crystal; space group; case; functional; remark; result
bare β-Mo2N(001); -; ordered monolayer of the phosphonic acid C18H39O3P (R-PO(OH)2 → RPO3H* + ½ H2, R = octadecyl), 3.69 molecules per nm², 2 per cell; optB88-vdW on rev-vdW-DF2 geometries; "not checked against measurements; r2SCAN+rVV10's magnetism here may be an artefact; the uncoated surface has a lower, rebuilt form; protons moved, so the layer isn't quite the equation's product"; SAM formation energy per molecule vs the unfunctionalized surface and gas-phase precursor (negative if exothermic) -5.31 eV
Ir(111) + 1/4 ML O (fcc hollows, 2×2); -; band of the C-H stretch of CH bonded to two C and Pt (3 modes per cell) at the reacting site after the step Pt(MeCp)Me3 → C9H15Pt* + H* (Pt(MeCp)Me3 dissociates at a C-H bond of the ring's methyl), A_cell = 1.0 nm²; r2SCAN+rVV10; the product may have lower forms; "mean bond length ⟨r⟩ of the stretching bonds 1.081 Å; Cartesian interatomic force constant along the bond 33.9 eV/Å²"
Ni2Al3; P-3m1; Os_Al defect, most stable of the symmetry-inequivalent sites; RPBE on r2SCAN geometries; not checked against measurements; heat of solution of osmium (references: bulk Os and bulk Al) 2.26 eV
cubic Y2O3; Ia-3; Co on Y's site, charge +2, spin 3, on the Y site with 6 O at a mean 2.28 Å, about C1 symmetry, nucleus: O with 1 Co at 1.84 Å and 3 Y at 2.45 to 2.64 Å, 1.84 Å from the atom with the most spin; r2SCAN on HSE06 geometries; a lower, rearranged state exists; "electric quadrupole interaction constant eQV_zz/h of O-17 -2.38 MHz; Voronoi spin population of the atom 0.519 electrons"
α-cristobalite SiO2(101) surface with 4.9 single silanol groups per nm²; -; "N atom (in a molecule with no bond to the surface; bonded to 2 H and C; accepting an H bond from O, donating an H bond to O) of intact adsorbed tBuNH2, surface concentration Γ = 0.61 nm⁻²"; PBEsol ΔSCF on r2SCAN+rVV10 geometries; not checked against measurements; core-level N 1s binding-energy shift (relative to N bonded to 2 H and C in gaseous tBuNH2) 0.45 eV
amorphous InGaZnO4 with 6.9 OH per nm²; -; "band of the In-O stretch of OH bonded to In and Zn (mixed with the Al-O stretch of O bonded to Al, Ga and In; Ga-O stretch of O bonded to Al, Ga and In; 2 modes per cell) at the reacting site after the step O-H* + O-AlMe2* → (O)2AlMe* + CH4 (earlier: AlMe3 monomer binds at O-H and loses Me as CH4), 1.2 nm² cell"; rev-vdW-DF2; "not checked against measurements; one small patch, and a learned potential made the glass; the product may have lower forms"; I_IR per cell (E ⊥ surface) 35 km/mol
baddeleyite (ZrO2); -; nearest-neighbor C_O–Cl_O pair, charge state +3, at the O site coordinated by 3 Zr at 2.05–2.16 Å; r2SCAN meta-GGA; -; "Bader charge on a single Zr atom at 4.4 Å from the defect centre 2.62 e; Bader charge on a single O atom at 6.2 Å from the defect centre -1.33 e"
hexagonal GaN; -; nearest-neighbor Li_Ga–Mn_Ga pair, charge -2, spin 2, about Cs symmetry, nucleus: Ga with 4 N at 1.89 to 1.97 Å, 3.13 Å from the atom with the most spin, mean of 2 alike; HSE06 hybrid DFT; -; "e²qQ/h for ⁶⁹Ga -21.5 MHz; asymmetry parameter of the electric-field-gradient (EFG) tensor 0.22; Voronoi spin population of the atom 0.007 electrons; s contribution to the site's PAW-sphere spin magnetisation 0.002 electrons; atomic p spin population ρ_p (PAW sphere) 0.003 electrons; d-projected spin magnetization within the atom's PAW sphere 0.001 electrons"
pristine RuAl(110); -; ordered monolayer of the carboxylic acid C12H24O3 (R-COOH → RCOO* + ½ H2, R = 11-hydroxyundecyl); BEEF-vdW on rev-vdW-DF2 geometries; "this kind of calculation missed its lab check; r2SCAN+rVV10's magnetism here may be an artefact"; most stable coverage by energy per molecule (among 3.19, 3.99 and 5.32) 5.32 molecules/nm²
wurtzite BeO; P63mc; interstitial Ti; DD-RSH-CAM; "a lower state may be missing; the guest may have taken a host atom's site; this method missed its lab check on levels"; free-to-bound emission linewidth at 300 K (electron capture in charge state +3) 0.94 eV
a single Fe adatom on Zn(0001); -; -; RPBE; the same calculation in r2SCAN+rVV10 missed its lab check on barriers; "lowest hopping diffusion barrier 0.150 eV; E_exch, barrier for swapping with a top-layer atom 0.505 eV"
clean TiN(100); -; one impact of a neutral 25 eV Ar atom, incidence 0° from the normal, target 0.1 Å from the outermost atom, N, straight path 0.10 Å from N at the top and 0.10 Å from Ti located 2.2 Å below the top, T_slab = 0 K; r2SCAN molecular dynamics; "not checked against measurements; one trajectory, not a mean"; "final kinetic energy of the scattered Ar atom 4.41 eV; Ar energy retention on reflection 17.6 %; polar emission angle of reflected argon, measured from the target normal 20 degrees; θ_scat of reflected Ar (measured from the incident direction) 160 degrees"
amorphous In-Zn oxide (In:Zn = 1:3); -; "In atom (neighbours O at 2.11, 2.15 and 2.26 Å; H at 1.84 and 1.87 Å; nearest metal In at 3.18 Å; 1.74 Å from the defect) at an O vacancy holding two H (charge 0; as two H on metals; the missing O was bonded to 3 In and 1 Zn; nearest metals In at 1.7 Å, Zn at 2.3 Å, In at 2.4 Å, In at 2.7 Å and In at 3.6 Å)"; LAK on r2SCAN geometries; "such values missed their lab check, which had only other elements; a learned potential made the glass"; "¹¹⁵In NQCC (C_Q) 235 MHz; EFG tensor asymmetry 0.63"
Sc in place of one Ti atom 2.8 Å below the Si/Ti-terminated C54-TiSi2(131) surface; -; axes a < b < c; rev-vdW-DF2; -; "h_Sc above the clean-surface top atomic plane -2.77 Å; Sc off-centering distance 0.05 Å; Sc–Si NN distance 2.60 Å; Sc–Ti NN distance 3.11 Å; Bader charge on Sc 1.24 e; max. host atom displacement 0.12 Å"
MoO2Cl2(ads) → MoO2Cl(ads) + Cl(ads) on Si-terminated tetragonal MoSi2(112), CH3-precovered at 6.5 nm⁻²; -; lateral cell area: 1.24 nm²; harmonic transition-state theory on rev-vdW-DF2; "this method missed its lab check on clean surfaces' barriers; the layer has a lower arrangement that the search missed; the surface itself rearranges; the layer rearranges into a higher form than its reference, and a lower one may exist; may include a further rebuilding of the surface; may be too fast, as any rise to the separated fragments isn't counted"; log10 of the reactive sticking probability at 300 °C, assuming no blocking by the layer 0.0
MoO2Br2* → MoO2Br* + Br* on Si-terminated Mo3Si(110) with 7.4 Br nm⁻² preadsorbed; -; lateral cell area: 1.35 nm²; rev-vdW-DF2; "this method missed its lab check on clean surfaces' barriers; only an estimate, as no saddle converged; it binds differently on the clean surface"; change in transition-state energy from the clean surface, with both energies relative to the gas 3.89 eV
amorphous HfO2 with 6.7 OH per nm²; -; "C atom (in C4H12HfN2; bonded to 3 H and N; one of 4 alike) of the adsorbed product of the step O-H* + O-Hf(NMe2)3* → (O)2Hf(NMe2)2* + HNMe2 (earlier: Hf(NMe2)4 binds at O-H and loses NMe2 as HNMe2), coverage 0.84 per nm²"; r2SCAN on r2SCAN+rVV10 geometries; "one small patch, and a learned potential made the glass; the product may have lower forms"; "C Bader charge (ground state) 0.36 e; net Bader charge of the core-ionized carbon atom, core-hole charge included -0.78 e; Bader electron gain ΔN of the adsorbate in response to core ionization (overestimates the transferred charge) 0.16; initial-state ΔBE(C 1s) range across like atoms (max − min) 0.12 eV"
anatase TiO2; I41/amd; Mn_Ti defect, charge +1, spin 2, about Cs symmetry, nucleus: Ti with 6 O at 1.91 to 1.99 Å, 3.0 Å from the atom with the most spin; PBEsol on HSE06 geometries; "hardly checked against measurements for such a metal; a lower, rearranged state exists; a state with opposed spins is lower; the ground state is unsure; not a gapped ground state in this method"; "isotropic part of the ⁴⁷Ti hyperfine tensor -1.30 MHz; A_dip(⁴⁷Ti) (A∥ = A_iso + 2A_dip) -0.20 MHz"
reaction of F⁻ with SiF3-C6H5 in water that breaks the Si-C bond (cluster model of an as-made or post-plasma low-k film); -; 3 added explicit waters, c(etchant) = 1 mol/L, along the associative path; LC-ωPBE-D3(BJ)/SMD//B3LYP-D4; "this method missed its lab check; the change with temperature is unreliable"; log10 of the Eyring rate constant per bond (s⁻¹) at 80 °C and 1 M etchant -5.0
a-In–Ga–Zn–O with cation ratio In:Ga:Zn = 1:4:1; -; "Ga atom (neighbours O at 1.80, 1.83, 1.88 and 1.96 Å; nearest metal Ga at 3.09 Å; 3.34 Å from the defect) at an O vacancy (charge +2; the missing O was bonded to 3 Ga; nearest metals Ga at 2.4 Å, Ga at 2.8 Å, Ga at 2.9 Å, Ga at 3.2 Å and Ga at 3.3 Å)"; r2SCAN meta-GGA; "not checked against measurements; a learned potential made the glass; includes a lasting rearrangement of the glass; without the cell's charged background, about 0.2 eV higher per unit of positive charge; with the core hole its sign may differ"; "Ga 1s binding energy shift in the initial-state approximation, relative to the Ga mean in the pristine film 0.26 eV; initial-state Ga 1s core-level binding energy shift relative to the same atom in the defect-free structure 0.38 eV"
one Pt atom adsorbed on clean p(2×2)-reconstructed Ge(100) with asymmetric dimers; -; -; DFT (PBEsol); "the same calculation in r2SCAN+rVV10 missed its lab check on metal adatoms; the adatom is metastable, as it's lower once it enters or rearranges the surface"; E_b of the adatom relative to the free atom (negative = bound) -5.475 eV
θ-Al2O3; -; nearest-neighbor F_O–Hf_Al pair, charge -1, spin 1/2, on the O site with 3 Al at a mean 1.83 Å and the Al site with 6 O at a mean 1.93 Å, about C1 symmetry, nucleus: O with 3 Al at 1.79 to 2.03 Å and 1 Hf at 2.19 Å, 2.19 Å from the atom with the most spin; PBEsol on HSE06 geometries; -; "a_iso(¹⁷O) -11.7 MHz; electron–nuclear dipolar coupling constant T for ¹⁷O (A∥ = A_iso + 2T) -6.61 MHz; electric quadrupole interaction constant eQV_zz/h of O-17 1.83 MHz; Voronoi spin population of the atom 0.057 electrons"
transition state of the gas-phase ligand metathesis of AlH2(CH3) with SiH4 yielding AlH3 and SiH3CH3; -; singlet reaction channel; ωB97X-D3(BJ); -; "absolute frequency of the imaginary mode 399 cm⁻¹; Al–Si distance for the extra bond between the two reactants 2.61 Å; Mayer bond index of the additional Al–Si bond joining the two reactants 0.33; sum of Hirshfeld atomic charges Σq over the fragment from reactant 1 0.02 e"
interstitial hydrogen in amorphous indium tungsten oxide (In:W = 14:1); -; mean of the samples; DD-PBE0; "a learned potential made the glass; the activation energy is too high, to judge by measurements on In-Ga-Zn oxides"; migration energy for long-range transport measured from the global-minimum site, charge state +1 1.32 eV